Simulation summary

* ScHf2Rh4Zn [R-3m]: GGA-PBEsol density of states within about 0.4 eV of the Fermi level 0.555 states/eV per atom